crystal & symmetry & functional & remark & ΔE$_{mix}$ vs. Fm$\bar{3}$m RbCl and Fm$\bar{3}$m RbI [meV/atom] \\
\hline
Rb4ICl3 & Pm-3m & SCAN & doubtful: it includes the strain energy of another functional's geometry & 46.69 \\
Rb2ICl & P4/mmm & PBE+D3 & - & 40.70 \\